Computed values

CC(O)CHC(C)O* → CC(O)CHCO* + C* on Mo(111) was studied in RPBE//rev-vdW-DF2, where its activation barrier from the adsorbed reactant equals 0.82 eV.